1. monoclinic BaIrPtS4O2 [C2]: DFT (r2SCAN) (remark: doubtful: the cell and its end members may not have kept one structure) energy of mixing from BaIrPtO6 and BaIrPtS6 in the P312 structure -0.613 meV/atom